We ran DFT-PBE on ordered Ba$_{0.5}$Ca$_{0.5}$SnO$_3$ (P4/mmm, no. 123) and found that its cell volume per atom is 14.0 Å³ per atom. When InCr$_2$Mn$_3$O$_9$ (P6$_3$cm, no. 185) is calculated with PBE+U, the net spin moment is 1.20 μB per atom. When Gd$_3$Ru$_6$B$_2$Sn$_2$ (P$\bar{6}$2m, no. 189) is calculated with PBE+U, the cell volume per atom is 18.3 Å³ per atom. We ran LDA (VWN) on Li$_4$Mg (C2/m, no. 12) ((001) in-plane biaxial strain of +3%, no out-of-plane cell relaxation) and found that its calculated E$_g$ is 0.00 eV.